- Si0.5Ge0.5(100) with OH at each dimer's Si site and H at its Ge site, arranged on alternate sides of the dimer row, band of the umbrella of CH3 bonded to N (6 modes per cell) at the reacting site after the step O-H* + Hf(NMe2)4 → O-Hf(NMe2)3* + HNMe2, computational cell 1.2 nm² in area: r2SCAN+rVV10 (remark: one random arrangement of the alloy; the product may have lower forms) harmonic vibrational frequency of the band's lowest mode 1420 cm⁻¹, highest harmonic normal-mode frequency within the band 1457 cm⁻¹
- adsorption system of SiF4 on hydroxylated HfO2(001) (monoclinic phase), 7.6 bridging OH nm^-2, intact molecule, surface coverage 0.95 nm^-2: r2SCAN+rVV10 (remark: not checked against measurements) electronic adsorption energy ΔE_ads, exothermic negative -1.53 eV
- F-43m phase of AlSb with Cd-for-Al substitution at 6.25% of the Al positions (doping level 1.1×10²¹ cm⁻³), periodically repeated neutral impurity, at the pure host's r2SCAN+rVV10 lattice constants, SOC not included: TASK on r2SCAN geometries (remark: not checked against measurements) penetration of the Fermi level into the valence band of the impurity-free host with as many holes in a uniform negative background 0.283 eV
- amorphous In-Zn oxide (In:Zn = 5:1), O atom (bonded to 3 In and 1 Zn; 2.86 Å from the defect) at interstitial H (charge -1; as a hydroxyl; nearest metals Zn at 2.5 Å, In at 2.6 Å, In at 2.6 Å, In at 2.7 Å and In at 3.1 Å): r2SCAN (remark: not checked against measurements; a learned potential made the glass; it may ionize in a larger cell; metals trap two of the electrons, and in HSE06 such forms are almost never as stable as charge +1; includes a lasting rearrangement of the glass; without the cell's charged background, about 0.2 eV higher per unit of positive charge; with the core hole its sign may differ) initial-state O 1s binding energy relative to the average for oxygen in the defect-free film -0.16 eV, defect-induced initial-state shift in the O 1s binding energy of the same atom -0.35 eV
- single Fe adatom at an A step (with a square microfacet) of Rh(111): transition-state theory on RPBE with PBEsol's prefactor (remark: the same calculation in r2SCAN+rVV10 missed its lab check on barriers; the prefactor is assumed, and may be tenfold off) interlayer mass-transport rate per path, exchange mechanism, downward, at 25 °C 300000 s⁻¹, interlayer mass-transport rate per path, exchange mechanism, downward, at 100 °C 7.5e+06 s⁻¹, interlayer mass-transport rate per path, exchange mechanism, downward, at 250 °C 3e+08 s⁻¹, interlayer mass-transport rate per path, exchange mechanism, downward, at 400 °C 2.3e+09 s⁻¹
- nickel (Ni) (Fm-3m, no. 225), step along [010] on the (100) surface, non-reconstructed (501) vicinal slab, 1 ML step height, 8.7 Å terrace width: PBEsol (remark: such dipoles came out smaller than the few measured ones) step dipole moment per repeat unit (positive when it reduces the work function) 0.185 D
- amorphous Si3N4 with NH2 and NH surface densities of 4.3 and 4.3 nm⁻², etch step (*N)Si(OH)3 + H2O(g) → *NH + Si(OH)4(g) (H2O breaking the last Si-N back bond; once the site has reacted with 2 H2O), Si site with initial Si-O bond lengths of 1.62, 1.64 and 1.64 Å and Si-N of 1.75 Å, cleavage of the 1.75 Å bond, 1.16 nm² surface cell: rev-vdW-DF2//r2SCAN+rVV10 (remark: r2SCAN+rVV10 missed its lab check on barriers; its edge-sharing tetrahedra may be unusually reactive; one patch of a glass that a learned potential made; one site of one small amorphous model; the surface is metastable, as it has a lower form) activation barrier relative to the adsorbed reactants 1.61 eV
- an extra Ga atom in amorphous LaAlO3, mean over cells' lowest sites: r2SCAN (remark: not checked against measurements; a learned potential made the glass; charge or spin leaves the guest in some cells) (0/+1) donor level above the valence band 3.62 eV
- copper (Cu) (Fm-3m, no. 225), ordered alloy with Au on 1 of 16 Cu sites, Cu15Au (neutral, Im-3m), loaded in tension along [110] with the transverse and shear stresses relaxed: r2SCAN bond length d of the most stretched Cu–Cu pair at a tensile strain of 0% 2.507 Å, bond length d of the most stretched Cu–Cu pair at a tensile strain of 1% 2.538 Å, bond length d of the most stretched Cu–Cu pair at a tensile strain of 2.5% 2.584 Å, bond length d of the most stretched Cu–Cu pair at a tensile strain of 5% 2.663 Å, bond length d of the most stretched Cu–Cu pair at a tensile strain of 6.2% 2.705 Å, bond length d of the most stretched Cu–Cu pair at a tensile strain of 7.5% 2.748 Å
- the aqueous cleavage of the Si-As bond of SiH2(OH)-AsH2 (a cluster model of arsenic-doped silicon) by F⁻ with NH4⁺, 3 further explicit waters, etchant at 1 mol/L, its parts already together, associative path: r2SCAN-D4/SMD//B3LYP-D4 (remark: this method missed its lab check) ΔG‡(25 °C, largest rise from reactants or any earlier minimum) 38.5 kJ mol⁻¹, base-10 logarithm of the per-bond Eyring rate in s⁻¹ at 25 °C and a pre-associated etchant concentration of 1 mol L⁻¹ 6.0
- Si_Hf substitutional defect near the interface of Hf0.5Zr0.5O2(100) in its orthorhombic phase on amorphous SiO2, site 4.5 Å deep in the orthorhombic Hf0.5Zr0.5O2 layer from interface 1, bound to 7 O atoms: HSE06 (remark: one site in one model; this method missed its lab check) Fermi-contact term A_iso for Si-29, atom of highest spin density, q = -1 -1572.0 MHz
- N* on Ru(10-11), weakest-bound N at 4.5 atoms/nm² (3/cell), most stable site, others still adsorbed: rev-vdW-DF2 N local vibrational mode (LVM) frequency, lowest of three, host frozen 412 cm⁻¹, N local vibrational mode (LVM) frequency, middle of three, host frozen 421 cm⁻¹, largest of the three nitrogen vibration frequencies in the rigid-lattice approximation 573 cm⁻¹
- substrate-free ZrO2 film with a thickness of 6 cation layers, cut parallel to the (111) plane of the polar Pca21 crystal, P ∥ c, 1 OH⁻ (positive face) and 1 H⁺ (negative face) per 46 Å² cell, with 2 Al in place of Zr and 1 missing O, dopants in the +P face's outermost cation layer: r2SCAN+rVV10 (remark: not checked against measurements; includes a lasting rearrangement of the host) mean doping-induced bond-vector change in cation layer 1 from the positive polar face 0.73 Å, mean doping-induced bond-vector change in cation layer 2 from the positive polar face 0.17 Å, mean doping-induced bond-vector change in cation layer 3 from the positive polar face 0.04 Å, mean doping-induced bond-vector change in cation layer 4 from the positive polar face 0.01 Å, mean doping-induced bond-vector change in cation layer 5 from the positive polar face 0.00 Å, mean doping-induced bond-vector change in cation layer 6 from the positive polar face 0.00 Å
- polar orthorhombic (Pca21) HfO2 with S on 1.56% of the anion sites, zero stress, Hf32O63S supercell, lowest-energy unconstrained polarization switching path found for 32 formula units: r2SCAN+rVV10 average volume per cation in the transition-state structure 33.37 Å³, computed bandgap (at the transition state) 4.0 eV
- Hf0.5Zr0.5O2/SiO2 on a (001)-oriented silicon substrate, O atom (bonded to 3 Zr at 2.04 to 2.48 Å; 2.4 Å from the defect's centre; 3.7 Å into the amorphous Hf0.5Zr0.5O2 from the SiO2/Hf0.5Zr0.5O2 interface nearest the channel's lower face) at an O vacancy (charge 0; 2.8 Å into the amorphous Hf0.5Zr0.5O2 from the SiO2/Hf0.5Zr0.5O2 interface nearest the channel's lower face) in a stack: HSE06 ΔSCF (remark: atoms' shifts narrowly missed their lab check; one small model of the interface) ΔBE (O 1s, same atom, with defect minus without) -0.06 eV
- substitutional F on the O site in amorphous In-Zn-O (In:Zn = 1:5), on the site of a host O formerly bound to Zn (1.95 Å), Zn (1.96 Å), Zn (1.96 Å) and Zn (2.01 Å): HISS (remark: a learned potential made the glass; not checked against measurements; one site in one model) Fermi level, counted upwards from the conduction band minimum, at which the ion takes two electrons and parts into a neutral O vacancy and a distant ion (charge +1) 0.30 eV
- a 2-atom Ni cluster on TiN(111), with a full layer of F in the places of the next N, lowest form found, unreacted with the surface: r2SCAN+rVV10 (remark: this method missed its lab check; rests on an intact structure that is metastable against reacting with the surface; an idealized termination) energy released per atom when isolated adatoms aggregate into the cluster (positive if exothermic) 0.19 eV, single-atom removal energy, referenced to an isolated adatom on the surface 0.37 eV, energy per atom relative to the bulk metal 3.44 eV, Eb = (E_slab + n E_atom − E_cluster/slab)/n 1.41 eV
- elementary step Ta(CH3)3Cl2* → Ta(CH3)3Cl* + Cl* on the Cl-precovered (7.2 per nm²) Al-terminated Al3Ta(110) surface, slab area 1.4 × 10⁻¹⁴ cm² per cell: RPBE//rev-vdW-DF2 (remark: the surface itself rearranges; the layer rearranges into a lower form than its reference; the layer has a lower arrangement that the search missed; the barrier may be far too high, as the path may not begin at the reactant's lowest pose; counts from the reactant's rearranged layer; may include a further rebuilding of the surface; only an estimate, as no saddle converged; the reactant is unbound in this method, so this means little) energy barrier for the surface reaction from the adsorbed initial state 1.43 eV
- substitutional N on the O site in amorphous Ga-Zn-O (Ga:Zn = 5:1), O site, first coordination shell in the undefected structure: 2 Ga (1.81, 1.92 Å) + 1 Zn (2.02 Å): HSE06 (relaxed in HSE06) (remark: a learned potential made the glass; not checked against measurements, and a related check on crystals missed; one site in one model) donor ionization energy (0/+1) 1.56 eV, (-1/0) acceptor level below the conduction band 1.54 eV, (-1/+1) transition level above the valence band 1.86 eV, (0/+1) donor level above the valence band 1.85 eV, acceptor ionization energy (-1/0) 1.86 eV
- unpassivated GaSb(110) surface, etch step *SbH2 + *SbH → *Sb + SbH3(g) (SbH3 forming from SbH2 and a neighbouring SbH; once the site has reacted with 3 HCl), simulation box with 1.58 nm² in-plane area: HSE06-D3(BJ)//r2SCAN+rVV10 (remark: not checked against measurements; the initial surface may have a lower form; the path doesn't form the gaseous product) activation energy 1.64 eV
- indium gallium zinc oxide (ZnInGaO4) (R3m, no. 160), Co in an interstitial position (Co_{i}): HSE06 distance between Co and its nearest neighbor O in the +2 charge state 2.06 Å, distance between Co and its nearest neighbor O in the +1 charge state 2.13 Å
- SiH2I2* → SiHI2* + H* on Co/Si-terminated CoSi(100) with 3.4 preadsorbed CO per nm², slab area 1.17 × 10⁻¹⁴ cm² per cell: rev-vdW-DF2 (remark: this method missed its lab check on clean surfaces' barriers; the clean surface's value is doubtful) ΔEa,app (covered − clean), with gas-phase reference states -0.23 eV
- single Ti atom adsorbed on the distorted bare (100) surface of cubic TaN, adsorption only, no surface reaction: r2SCAN+rVV10 (remark: this method missed its lab check; the intact adatom is only metastable; the slab's magnetism may be an artefact; a soft, vacancy-free slab, unlike the real crystal) energy released on adsorbing a free atom from vacuum (positive if exothermic) 3.56 eV
- O vacancy with added H and OH near the interface of SiO2 on Si(001) (model 3), z = 5.6 Å into amorphous SiO2, with z = 0 at interface 1: HISS (remark: one site in one model; a lower structure may be missing; not checked against measurements) binding energy (positive if bound) relative to a free H atom and a free OH radical (charge 0 before and after) 7.90 eV, binding energy (positive if bound) relative to a free H atom and a free OH radical (Fermi level at mid-gap of Si) 7.90 eV, binding energy (positive if bound) relative to a free H atom and a free OH radical (Fermi level at the CBM of Si) 7.90 eV